Calculated properties

LAK ΔSCF on r2SCAN geometries gives an In atom (neighbours O at 2.10, 2.12, 2.14, 2.22, 2.36 and 2.46 Å; nearest metal Zn at 3.07 Å; 3.0 Å from the defect) at an O vacancy (charge +2; the missing O was bonded to 2 In and 1 Ga; nearest metals In at 2.5 Å, Ga at 3.0 Å, In at 3.0 Å, Zn at 3.1 Å and In at 3.3 Å) in amorphous InGaZnO4 of low density (5.53 g/cm³) (remark: not checked against measurements; a learned potential made the glass; without the cell's charged background, about 0.2 eV higher per unit of positive charge) an In 3d core-level binding energy shift relative to the In average in the defect-free film of 0.17 eV.